Simulation summary

r2SCAN + spin-orbit coupling gives AgPtF5 (space group C2/c) (remark: The undoped crystal's own electrons and holes change the coefficient by 10 μV/K or more up to 10²⁰ per cm³ at 600 K and up to 10²¹ at 900 K, and the second set's often at heavier doping and lower temperature too. Those values, of which some even have their sign reversed, hang on the gap, and on giving electrons and holes the same relaxation time. r2SCAN usually makes a gap too narrow. HSE06 gives these bands a gap of 1.82 eV; The holes are so heavy that they may hop rather than move in bands, which the calculation assumes) a undoped Seebeck coefficient (third, 300 K) of 495 μV/K, a undoped Seebeck coefficient (third, 600 K) of 286 μV/K and a undoped Seebeck coefficient (third, 900 K) of 198 μV/K. r2SCAN+rVV10 gives tetraindium triselenide (In4Se3) (space group Pnnm) (at 300 K) a median free path (heat carriers) of 26 nm, a median speed (heat carriers) of 1.4 km/s and a median lifetime (heat carriers) of 17 ps.